DFT results

| Compound | Symmetry | System | Functional | Remark | Formation energy [eV] |
|---|---|---|---|---|---|
| GaAl$_2$InO$_6$ | R3 | point defect Ga$_\text{In}$[0], 40-atom supercell, elemental reference states | r2SCAN+D4 | doubtful: it includes the strain energy of another functional's geometry | -0.66 |
| B20 cobalt monosilicide | - | point defect B$_\text{i}$[0], Si-rich environment, 32 atoms per supercell | MACE-MPA-0 (machine-learned potential) | - | 2.82 |
| WReO$_6$ | P4/mmm | point defect V$_\text{Re}$[0], 32-atom supercell, elemental reference states | DFT-PBE | - | 12.46 |
| Hf3S4Se2 | P-3m1 | neutral Cu interstitial, 36-atom cell, from the pure elements | PBE+D3(BJ) | - | 0.40 |
| ScAgSn | P31m | point defect V$_\text{Sn}$[0] (next to 6 Ag and 3 Sc), 27-atom supercell, elemental reference states | r2SCAN+D3(BJ)-ATM | doubtful: it includes the strain energy of another functional's geometry | 1.86 |
| ordered SnS$_{1.75}$Se$_{0.25}$ | P1 | point defect V$_\text{S}$[0] (site 3 of 7), 24-atom supercell, elemental reference states | SevenNet-l3i5+D3(BJ) (machine-learned potential) | - | 1.72 |
| beryllium | P6$_3$/mmc | point defect B$_\text{i}$[0], 72-atom supercell, elemental reference states | MACE-MPA-0 (machine-learned potential) | - | 2.73 |
| In$_2$GaPAs$_2$ | P-4m2 | point defect Ga$_\text{In}$[0] (next to 2 As and 2 P), 24-atom supercell, elemental reference states | DFT-PBEsol | - | -0.25 |
| Si3GeSn2 | P3m1 | neutral Sn vacancy (site 2 of 2), 24-atom cell, from the pure elements | DFT-PBEsol | - | -0.04 |
| ordered Ge$_{1.5}$Si$_{1.5}$C | R3m | point defect Si$_\text{Ge}$[0] (next to 4 Si), 32-atom supercell, elemental reference states | LAK | doubtful: it includes the strain energy of another functional's geometry | -0.46 |
| VMoS$_2$Se$_2$ | P3m1 | point defect v$_\text{Mo}$[0], 24-atom supercell, elemental reference states | DFT (LDA) | doubtful: it includes the strain energy of another functional's geometry | 5.71 |
| rutile magnesium fluoride | - | point defect V$_\text{Mg}$[0], Mg-rich environment, 24 atoms per supercell | PBEsol+D3(BJ) | doubtful: it includes the strain energy of another functional's geometry | 13.18 |